Simulation summary

compound & symmetry & case & functional & remark & result \\
\hline
Ta₇Mo & I4/mmm & - & HSE06 & - & density of states within about 0.2 eV of the Fermi level 0.968 states/eV per atom \\
Y₂CI₂ & P3̄m1 & neutral Y monovacancy (VY), cell size N_atoms = 45 & TPSSh & doubtful: differences from other cells or methods may come from unequal k-meshes, smearings or other settings & largest spin moment on one atom 0.251 μB \\
Zr₃Co₂In₃ & P31m & neutral Co monovacancy (VCo), relative to the pure elements, supercell of 24 atoms & r2SCAN & - & formation energy 0.86 eV \\
MoWRu₅Cu & Amm2 & - & r2SCAN & - & lattice constant a 4.316 Å; lattice constant b 5.464 Å; lattice constant c 9.350 Å; density 12.78 g/cm³; mean distance to the nearest neighbour 2.652 Å; mean distance from W to its 12 nearest neighbours 2.702 Å \\